DFT results

With DFT (PBEsol), we obtain for IrAl$_{4}$ (space group R$\bar{3}$m, no. 166) a density of states within about 0.2 eV of the Fermi level of 0.415 states/eV per atom. With PBEsol+DMFT, we obtain for wolframite-type indium vanadate (space group P2/c, no. 13) (+3% biaxial strain in the (001) plane) a largest lasting moment of a d shell in the paramagnet of 0.019 μB and a largest instantaneous moment of a d shell of 1.456 μB. Calculations on NaMgAs (space group F$\bar{4}$3m, no. 216) with DFT (r2SCAN) yield a computed smallest direct gap of 1.584 eV. With vdW-DF-cx, we obtain for PdNiGa$_{2}$ (space group P4/mmm, no. 123) a computed band gap of 0.00 eV. With hybrid DFT (HSE06), we obtain for Al6N5P (space group P31m) an electron effective mass of 0.30 electron masses. Calculations on Ca2MgAl6C6 (space group P-31m) with DFT (PBEsol) yield an electron effective mass of 0.39 electron masses. Calculations on In2Ga2Al3As7 (space group R3m) with PET-OMat-S (machine-learned potential) yield an elastic constant C44 of 29.17 GPa, a Poisson's ratio (Hill average) of 0.262, a Vickers hardness (empirical estimate) of 5.004 GPa, a longitudinal speed of sound in a polycrystal of 4.740 km/s, a transverse speed of sound in a polycrystal of 2.693 km/s and an elastic Debye temperature of 303.6 K. With DFT (r2SCAN), we obtain for SnSi$_{4}$GeC$_{4}$ (space group Cm, no. 8) a volume of 13.1 Å³ per atom.